DFT results

Within r2SCAN+rVV10, MoCl5 adsorbed on a full inhibitor layer of N,N-dimethylaniline (bound by PhNMe2 → C8H10N* + ½ H2; 2.0 per nm²) on W (110), bare (A = 1.48 nm² per cell) (remark: the adsorbed precursor is ionized, so this holds only at about one per cell) is found to have a closest Cl···H contact, Cl of the molecule to H of an inhibitor of 2.40 Å, an elevation of the precursor's Mo above the highest non-hydrogen atom of the undisturbed layer of 1.9 Å and a net charge of the adsorbed molecule by Bader charge analysis of -0.99 e.